Simulation summary

crystal  space group  system  functional  remark  result
conversion of [SiO2(OH)2]²⁻ and C7H6O3 to [SiO(C7H4O3)(OH)2]²⁻ and H2O in the aqueous phase  -  ligand, in any protonation state: salicylate  r2SCAN-D4/SMD//B3LYP-D4 with 12 explicit outer waters  not checked against measurements, and ωB97M-V/SMD's mean absolute error on binding constants is 2.5 log units  log10 of the equilibrium constant at 25 °C 2.0
Mo-Al compound Mo3Al  Pm-3n  yttrium impurity atoms dissolved, element-rich limits at μi = μi(pure element) or where a vacancy formation energy reaches zero, other compounds neglected  optB86b-vdW on r2SCAN geometries  the same calculation in r2SCAN missed its lab check  equilibrium activation energy of diffusion by Mo vacancies, from its most stable site (Mo-rich) 6.02 eV; equilibrium activation energy of diffusion by Mo vacancies, from its most stable site (Al-rich) 5.72 eV
C  Fd-3m  nearest-neighbor H_i–Be_C pair, charge 0, Cs symmetry, atom: the defect's H, with 1 C and 1 Be as neighbours  r2SCAN  may depend on the cell's size and k-points  single-atom (Einstein) wavenumber (stiffest axis, with all other atoms held) 2832 cm-1; single-atom (Einstein) wavenumber (middle axis, with all other atoms held) 2038 cm-1; single-atom (Einstein) wavenumber (softest axis, with all other atoms held) 867 cm-1
4H-SiC  P6_3mc  nearest-neighbor Sc_Si–Cl_C pair, 4H polytype, charge +1, spin 1/2, on the quasi-cubic site of C and the quasi-cubic site of Si, about Cs symmetry, nucleus: Si with 4 C at 1.88 to 1.90 Å, 3.31 Å from the atom with the most spin  HSE06  the isotropic part lacks core polarization  principal ²⁹Si hyperfine value (smallest in size) -80.0 MHz; principal ²⁹Si hyperfine value (middle in size) -80.2 MHz; principal ²⁹Si hyperfine value (largest in size) -86.5 MHz
zircon (ZrSiO4)  -  Ta_Si defect, optimal growth conditions for doping, Ta at -0.46 eV and Si at -1.02 eV on a chemical-potential scale where the pure elements are 0  r2SCAN with HSE06 band edges  not converged with the cell's size; not checked against measurements  formation energy with Fermi level at valence band top (charge +1) -2.22 eV; formation energy with Fermi level at valence band top (charge 0) 2.94 eV; formation energy with Fermi level at valence band top (charge -1) 8.90 eV; formation energy with Fermi level at valence band top (charge -2) 14.66 eV; formation energy with Fermi level at valence band top (charge -3) 20.81 eV; formation energy with Fermi level in mid gap 1.00 eV
wurtzite-structure AlN with 6.25% cation-site occupancy by silicon and 2.08% charge-compensating metal-site vacancies  -  biaxially strained (+1%) (0001) film, single Al44Si3N48 SQS, coherent polarization reversal through the layered hexagonal phase  LDA  the same calculation in r2SCAN+rVV10 missed its lab check; real films switch at far lower fields  intrinsic coercive field from the path's steepest slope (forward) 30.3 MV/cm; intrinsic coercive field from the path's steepest slope (backward) 30.4 MV/cm
beta-Ga2O3  -  nearest-neighbor Zr_Ga–Ca_Ga pair, charge +1, spin 1/2, on the Ga site with 6 O at a mean 2.00 Å and the Ga site with 6 O at a mean 2.00 Å, about C1 symmetry, nucleus: Ga with 6 O at 1.94 to 2.08 Å, 4.35 Å from the atom with the most spin  DD-PBE0 on HSE06 geometries  -  quadrupole coupling eQVzz/h of ⁶⁹Ga 12.0 MHz; net spin on the atom (in its Voronoi cell) 0.000 electrons
interstitial H near the interface of GeO2 on Ge(111)  -  2.9 Å into the Ge from interface 1, bonded to 1 Ge at charge +1, bonded to 1 Ge at charge -1  r2SCAN  one site in one model; its depth differs with its charge; the same calculation in HSE06 missed its lab check  effective correlation energy U (charge 0) -0.05 eV
SiH3CH3* → SiH2CH3* + H* on Nb-precovered, Si-terminated NbSi2(10-12) (16.9 Nb/nm²)  -  lateral cell area: 1.53 nm²  RPBE//rev-vdW-DF2  the surface itself rearranges; the layer rearranges into a lower form than its reference; the layer is metastable; no saddle, as the path falls straight to the products  energy of the proposed path's top relative to the gas-phase reactant -1.39 eV
GaP (gallium phosphide)  -  nearest-neighbor Si_Ga–N_P pair, charge -1, Cs symmetry, local vibrational mode: the 3rd highest of 8, in a phonon gap  r2SCAN  its lab check passed, but had no case like this  harmonic wavenumber 319 cm-1; harmonic wavenumber (64-site cell, one k-point) 320 cm-1; harmonic wavenumber (³⁰Si in place of ²⁸Si at the defect's Si) 317 cm-1; harmonic wavenumber (¹⁵N in place of ¹⁴N at the defect's N) 318 cm-1
β-phase Si3N4 (0001) surface with areal densities of 6.0 NH2/nm² and 6.0 NH/nm²  -  band of the symmetric N-H stretch of NH2 bonded to Si (one mode per cell) at the reacting site after the step N-H* + HfCl4 → N-HfCl3* + HCl, A_cell = 1.5 nm²  rev-vdW-DF2  such values missed their lab check in r2SCAN+rVV10; the product may have lower forms  harmonic wavenumber 3437 cm-1
fivefold site of CrF3(01-12)  -  reaction Cr(acac)2* + F* + Hacac(g) → Cr(acac)3* + HF(g) at a top Cr atom (originally bonded to 5 F), A = 1.27 nm² per surface cell  RPBE//r2SCAN+rVV10  not checked against measurements; a state may be metastable; crowded by its periodic images; its electronic state is in doubt  reaction energy of the ligand's uptake 1.28 eV
SiMe4 adsorbed on Si(111), with one Cl on each top Si atom  -  coverage 0.87 per nm², intact  r2SCAN+rVV10  -  net Bader charge on the adsorbate 0.00 e; vacuum level shift on adsorption 0.02 eV
isolated C adatom on Zn(0001)  -  -  transition-state theory on RPBE  the same calculation in r2SCAN+rVV10 missed its lab check on barriers; the adatom is partly embedded, or the surface buckles under it; the prefactor is assumed, and may be tenfold off  rate per path of hopping in the easiest direction (25 °C) 120000 s⁻¹; rate per path of hopping in the easiest direction (100 °C) 5.2e+06 s⁻¹; rate per path of hopping in the easiest direction (250 °C) 4.3e+08 s⁻¹; rate per path of hopping in the easiest direction (400 °C) 5.3e+09 s⁻¹
the reaction Si3H8* → SiH3SiHSiH3* + H* on Ru/Si-terminated CsCl-type RuSi(110) precovered with 7.2 Cl per nm²  -  0.97 nm² cell  harmonic transition-state theory on r2SCAN+rVV10//rev-vdW-DF2  the same calculation in rev-vdW-DF2 missed its lab check on clean surfaces' barriers; the barrier may be too high, as the path starts above the reactants' lowest state; the surface itself rearranges; any barrier to entering the layer is left out  log10 of the reaction probability per collision from the gas (300 °C, if the layer doesn't block it) 0.0
first transition state in the aqueous cleavage of the Si-P bond of SiH2(OH)-PH2 (a cluster model of phosphorus-doped silicon) by OH⁻ with N(CH3)4⁺  -  3 further explicit waters, etchant at 1 mol/L, its parts already together, associative path; at this point: Si-O forms and H transfer  B3LYP-D4/C-PCM  -  Si-P distance (bond to the leaving group) 2.267 Å; magnitude of the imaginary frequency 139 cm-1; Si-O distance (forming bond) 2.494 Å; angle between the forming bond and the bond to the leaving group 80 degrees